LuCuBiI [P3m1, trigonal] by mBJ (remark: doubtful: the gap is so narrow that the bands may be inverted) → reciprocal of the direction-averaged inverse hole effective mass 0.353 m_e
CrMnO4 [Cmmm, orthorhombic] by revPBE → total magnetic moment per atom 0.16 μ_B/atom [measured: Mn0.5Cr0.5O2 (alloy, orthorhombically distorted rutile, CaCl2 type, Pnnm): saturation moment per atom 0.107 μB]
Hf3TaS3Se5, atomically thin sheet, +2% biaxial strain in its plane by revPBE → density of states N(E) averaged over approximately EF ± 0.2 eV 0.308 states/eV per atom
Li2TaNbO6 [R-3, rhombohedral] by vdW-DF-C09 (remark: without LO-TO splitting) → highest optical phonon frequency at Γ 893 1/cm
titanium(III) phosphide [P63/mmc, hexagonal] by PBEsol → cell parameter a 3.376 Å, unit-cell parameter c 12.42 Å, mass density 4.273 g/cm³, mean nearest-neighbour (NN) spacing 2.489 Å, min. NN distance for Ti 2.486 Å [measured: a = 3.487, c = 11.65 Å (TiP type), density 4.27 g/cm³ (hexagonal, theoretical density)]
Ni3Te2 [P21/m, monoclinic], +1% biaxial strain in the (001) plane, other dimensions held by revPBE → density of states N(E) averaged over approximately EF ± 0.2 eV 1.016 states/eV per atom, elastic strain energy 2.001 meV/atom, half-trace of the in-plane stress tensor (compression negative) 1.709 GPa
Cu2GePSb [P4mm, tetragonal] by PET-MAD-S 1.6 (machine-learned potential) (remark: without LO-TO splitting) → highest optical phonon frequency at Γ 241 1/cm
ZnNi2O4 [I41/a, tetragonal] by PBE+U → cell parameter a 5.938 Å, unit-cell parameter c 8.123 Å
ScRh [Pm-3m, cubic], on the lattice of YRh by PET-OMat-S (machine-learned potential) → GH 33.96 GPa, Hill Young's modulus EH 85.51 GPa, C11 134.7 GPa, C12 21.35 GPa, C44 23.79 GPa, polycrystalline Poisson's ratio ν (Hill average) 0.259
AuAlCl4 [C2/m, monoclinic], at 4 GPa by LDA → calculated smallest direct gap 1.643 eV
Ta2VAl9 [Fmmm] by MACE-MPA-0 (machine-learned potential) → atomic volume 15.0 Å³ per atom
Ni3TeP3Cl3 [R3, rhombohedral], +0.8% uniaxial strain along [0001] by PBE+D3(BJ) → density of states N(E) averaged over approximately EF ± 0.2 eV 0.649 states/eV per atom, elastic strain energy 0.103 meV/atom, longitudinal stress in uniaxial tension (+) or compression (−) 0.246 GPa